First-principles data

1. AlN(0001) surface terminated by NH2 on three quarters of the top Al and by NH3 on the remaining quarter, 3-hexyne adsorbed, 1.00 nm² cell: r²SCAN+rVV10 (remark: the polar slab has an unscreened field) shift in the slab cell's dipole moment caused by adsorption (positive end towards vacuum counted as positive) 0.02 e Å, ZPVE contribution to the adsorption energy 0.02 eV, molar entropy of adsorption (harmonic) at 250 °C and 1 bar -164 J/(mol K)